compound & space group & case & method & lowest Γ-point phonon frequency excluding acoustic modes (imaginary reported as negative) [cm^-1] \\
\hline
MoP & P63/mmc & +2% biaxial strain in the (0001) plane & r2SCAN meta-GGA & 163.2 \\
Sc6AlN7 & I4/mmm & - & PET-OMat-S (machine-learned potential) & -131.9 \\